1. WAlO4 (Cmmm), La substituting for W, 1 in 4: LDA (remark: doubtful: it includes the strain energy of another functional's geometry) substitutional energy -1.13 eV
2. PtInF6 (C2/m, #12), Sn replacing In, site fraction 1/4: MACE-MPA-0 (machine-learned potential) (remark: doubtful: it includes the strain energy of another functional's geometry) substitutional energy 0.56 eV
3. La2ZnO4 (P-1, #2), As replacing O (site 4 of 4), site fraction 1/16: HSE06 substitutional energy 4.29 eV
4. RhPt2CuAl8 (P422, #89), Ag replacing Pt (next to 8 Al and 2 Cu), site fraction 1/4: SevenNet-0 (machine-learned potential) substitutional energy 2.81 eV
5. Sc4AgCu2Zn (R-3m, #166), Pt replacing Cu, site fraction 1/8: BEEF-vdW (remark: doubtful: it includes the strain energy of another functional's geometry) substitutional energy -2.09 eV
6. Hf3S4Se2, Y replacing Hf in a sheet, site fraction 1/12: PET-OMat-S (machine-learned potential) substitutional energy -0.19 eV
7. 1T-TiS2 (P-3m1), Bi substituting for S, 1 in 18: MS-PBEl (remark: doubtful: it includes the strain energy of another functional's geometry) substitutional energy 2.13 eV
8. LaBS3 (C2/m), Al substituting for B, 1 in 8: r2SCAN substitutional energy -1.48 eV
9. CaRuNiSi2 (I-4m2, #119), Zr replacing Ca, site fraction 1/5: PBEsol substitutional energy -0.28 eV
10. Mg3ZrCu4 (R-3m, #166), Ti replacing Zr, site fraction 1/4: HSE06 (remark: doubtful: it includes the strain energy of another functional's geometry) substitutional energy 0.37 eV
11. In6NPSb4 (Pmm2, #25), Sn replacing Sb (site 1 of 2), site fraction 1/8: PBEsol substitutional energy 0.53 eV
12. B11 TiAu (P4/nmm, #129), Re replacing Au, site fraction 1/16: HSE06 substitutional energy 1.64 eV
13. Zr2ZnAl (I4/mmm, #139), Ga replacing Al, site fraction 1/8: r2SCAN+rVV10 substitutional energy -0.34 eV
14. BaSrMn2O5 (P4/mmm, #123), Ni replacing Mn, site fraction 1/8: r2SCAN (remark: not the ground state) substitutional energy 2.43 eV
15. MgLaAg (P31m, #157), Cd replacing Ag (next to 3 La and 6 Mg), site fraction 1/9: PET-MAD-S 1.6 (machine-learned potential) substitutional energy 0.03 eV
16. Cu2CdGeSe4 (copper cadmium germanium selenide) (Pc, #7), Li replacing Cd, site fraction 1/4: r2SCAN+rVV10 (remark: doubtful: it includes the strain energy of another functional's geometry) substitutional energy -0.91 eV
17. LaZnNiGe2 (I-4m2, #119), Mg replacing Zn, site fraction 1/5: r2SCAN+rVV10 substitutional energy 0.13 eV
18. tetragonal SiS2 (I-42d), Cu substituting for Si, 1 in 8: SCAN (remark: doubtful: it includes the strain energy of another functional's geometry) substitutional energy 4.16 eV
19. LaAuS2 (Pbcm, #57), Zr replacing La, site fraction 1/8: HSE06 substitutional energy 3.29 eV
20. Sc2AuAg3 (P4mm), Pb substituting for Ag (next to 5 Ag and 5 Sc), 1 in 12: r2SCAN substitutional energy 0.24 eV
21. Nb3Ir (Pm-3n), Pb substituting for Ir, 1 in 8: PBEsol substitutional energy 2.41 eV
22. In2AsSb (P1), Ge substituting for Sb (site 1 of 2), 1 in 8: HSE06 substitutional energy 1.19 eV
23. chalcopyrite silver indium telluride, Y replacing Ag, site fraction 1/8: vdW-DF2 (remark: doubtful) substitutional energy -1.48 eV
24. ZrTaIr2 (P4/mmm, #123), Au replacing Ir, site fraction 1/16: HSE06 (remark: doubtful: this method may have relaxed the cell to another structure than the given one) substitutional energy 1.38 eV
25. CdIn2O4 (I41/amd), Ta substituting for In, 1 in 8: vdW-DF3-opt2 (remark: doubtful) substitutional energy -2.28 eV
26. Sr2Pd6BSi (R-3m, #166), La replacing Sr, site fraction 1/8: PBEsol substitutional energy -0.67 eV
27. Hg3Zn3S4Se2 (Pmm2, #25), Li replacing Zn (site 3 of 3), site fraction 1/6: HSE06 substitutional energy 0.60 eV
28. MgLa2GeO6 (R-3), Ta substituting for La, 1 in 6: MACE-MPA-0 (machine-learned potential) substitutional energy 3.56 eV
29. SrHOCl (P6_3mc, #186), Br replacing Cl, site fraction 1/8: r2SCAN substitutional energy 0.46 eV
30. PtCoO2 (R-3m, #166), Be replacing Pt, site fraction 1/7: HSE06 substitutional energy -0.79 eV
31. V3P (Pm-3n, #223), Se replacing P, site fraction 1/8: GAM (remark: doubtful: it includes the strain energy of another functional's geometry) substitutional energy 2.24 eV
32. In7P6Sb (Cm, #8), Cd replacing In (site 5 of 7), site fraction 1/21: r2SCAN substitutional energy 0.31 eV